- HfGa₇ in Fm3̄m, no. 225, gallium-site lead (PbGa) (next to 12 Ga), 1 in 28: r²SCAN substitution energy 0.66 eV
- epsilon-InSe in P-6m2, Cd substituting for Se (site 1 of 2), 1 in 16: r2SCAN+D3(BJ) (remark: doubtful) substitution energy 2.82 eV
- Ca₃Ni₄In₄, (001) film, about 8 Å thick (on the ordered crystal's own axes), with Ga for the outermost In: GGA-PBEsol average nearest-neighbour interatomic distance 2.584 angstrom, thickness between the outermost atoms 6.624 angstrom, dNN between a substituted site and the rest of the film 2.351 angstrom
- V₆RhSi in Pm3̄, no. 200, silicon-site tin (Sn_Si), 1 in 4: r²SCAN cell length a 4.745 angstrom, mean dopant–neighbour distance over the 12 closest atoms 2.749 angstrom, atomic volume change ΔΩ/Ω0 2.049 %
- ordered Sn₀.₅Si₃.₅Ge₃C in Cm, no. 8, carbon-site nitrogen (NC) (4-fold site), 1 in 6: GGA-PBEsol (remark: doubtful) substitution energy -0.72 eV
- InAl₅P₂As₄ in P1, no. 1, neutral aluminum-on-arsenic antisite (AlAs) (site 1 of 4), 24-atom cell, from the pure elements: HSE06 (remark: doubtful: it includes the strain energy of another functional's geometry) E_form 4.16 eV
- Mg₄GaSn₅ in P4/mmm, no. 123: r2SCAN+rVV10 formation energy -0.04 eV atom⁻¹
- Ni₂HfGe₂ in P4/nmm, no. 129, neutral nickel monovacancy (VNi) (5-fold site), 40-atom cell: GGA-PBEsol average DOS within approximately ±0.4 eV of the Fermi level 0.514 states/eV per atom